The (V<sub>Zn</sub> + S<sub>O</sub>) complex in zincite (zinc oxide) (charge -1, spin 1/2, about Cs symmetry, nucleus: Zn with 3 O at 1.94 to 1.96 Å and 1 S at 2.31 Å, 2.31 Å from the atom with the most spin) was studied in r2SCAN on HSE06 geometries (remark: this charge is never the stable one; the isotropic part lacks core polarization), where its isotropic hyperfine coupling constant of ⁶⁷Zn equals -8.38 MHz and its axial hyperfine parameter b(⁶⁷Zn) (where A∥ = a + 2b) equals 2.07 MHz.